{"compound": "reaction Ir(EtCp)(chd)* + O* → Ir(cyclo[C(CHCH3)CHCHCHCH])(chd)* + OH* on Ir(211)", "system": "chd: 1,3-cyclohexadiene", "method": "r2SCAN+rVV10//rev-vdW-DF2", "remark": "this method puts whole depositions too far uphill", "reaction energy at infinite separation of the adsorbed species [eV]": -0.98}